First-principles data

At the r²SCAN+rVV10 level, BaGdCl5 (space group C2/c, #15) shows a formation energy of -2.85 eV/atom. At the DFT (r2SCAN) level, Li3OF (space group R-3m, #166) shows a volume of 8.6 Å³/atom. At the DFT (r2SCAN) level, AgAuS (space group I41/amd) shows a net magnetic moment of 0.00 μB/atom. According to DFT (r2SCAN), MgMnNi4 (space group F-43m, #216) has a largest atomic moment of 4.01 μB, a magnetisation of 0.93 T, a size of the spin polarisation at Fermi level of 55 % and a lead of parallel spins over the best other order of 32.1 meV per magnetic atom. According to r²SCAN+rVV10, TaBr2F2 (space group Pc, #7) has a largest atomic moment of 0.32 μB, a magnetisation of 0.09 T and a lead of parallel spins over the best other order of 4 meV per magnetic atom. At the r²SCAN+U level, K3NiF6 (space group C2/m, #12) shows a density of 2.90 g/cm³ and an energy above competing phases of 15 meV/atom. At the DFT (r2SCAN) level, AgSbTe2 (space group Fd-3m, #227) shows a net magnetic moment of 0.00 μB/atom. At the DFT (r2SCAN) level, zinc-blende CaSe shows a volume of 35.3 Å³/atom. At the DFT (r2SCAN) level, PdF4 (space group Pna21, #33) shows a computed band gap of 1.33 eV. When VO (rock-salt, Fm-3m) is measured, the density is 5.55 g/cm³ (298 K, highly defective lattice with vacancies, pyknometry). At the r²SCAN+U+rVV10 level, VO (space group P63/mmc) shows a density of 5.63 g/cm³. According to DFT (r2SCAN), GdNiP (space group P-6m2, #187) has a largest atomic moment of 7.12 μB, a magnetisation of 1.64 T, a size of the spin polarisation at Fermi level of 40 % and a lead of parallel spins over the best other order of 43 meV per magnetic atom. At the r²SCAN+rVV10 level, KF·2H2O (space group P4mm, #99) shows a net magnetic moment of 0.00 μB/atom.